Calculated properties

Formula & Space group & System & Theory & Remark & Result \\
\hline
clean (101)-oriented anatase-type TiO$_{2}$ surface & - & surface Ti atom (bonded to 5 O, and to F of the adsorbate; 0.7 Å below the adsorbate-free surface's top heavy atom; one of 2 alike) beside intact adsorbed MoF6, coverage 0.86 per nm² & r2SCAN on r2SCAN+rVV10 geometries & at best metastable, as a reacted form is lower & ground-state Bader charge of Ti 2.30 e; Bader charge of Ti with the core hole (hole charge included) 2.11 e \\
monoclinic ZrO2 & P21/c & Hf on Zr's site next to Ti on Zr's site, charge 0, atom: Ti with 7 O at 1.88 to 2.34 Å, part of the defect & r2SCAN & - & ground-state Bader charge of Ti 2.31 e \\
bare TiN (100) substrate & - & surface Ti atom (bonded to 5 N, and to Cl of the adsorbate; level with the adsorbate-free surface's top heavy atom; one of 5 alike) beside reacted WCl6 (split into Cl4W (on N and Ti) and 2 × Cl (on Ti)), coverage 0.86 per nm² & r2SCAN on r2SCAN+rVV10 geometries & other products may be lower & ground-state Bader charge of Ti 1.86 e; Bader charge of Ti with the core hole (hole charge included) 1.48 e; CLS_max − CLS_min for Ti 2p3/2 over like atoms (initial state) 0.49 eV \\
HZO & Pc & pair made of magnesium at the hafnium position and titanium at the hafnium position (Mg$_\text{Hf}$–Ti$_\text{Hf}$), polar orthorhombic phase, Hf and Zr in alternate (001) planes, charge 0, atom: Ti with 6 O at 1.84 to 2.29 Å, part of the defect & r2SCAN & - & ground-state Bader charge of Ti 2.29 e \\